Calculated properties

Calculations on K2SCl4Br2 in I4/m with PBEsol+D3(BJ) yield a mean electron mass of 0.57 m_e.
Calculations on Ga₂Se₅ in C2/m, no. 12 with HSE12s yield a mean electron mass of 0.25 m_e.
Calculations on a sheet of ZrSHCl in R3m, no. 160 (1L) with GLLB-SC yield a mean electron mass of 2.63 m_e.
Calculations on NaCu₃ZrTe₂S₂ in Cmm2, no. 35 with DFT-LDA (remark: doubtful) yield a mean electron mass of 0.72 m_e.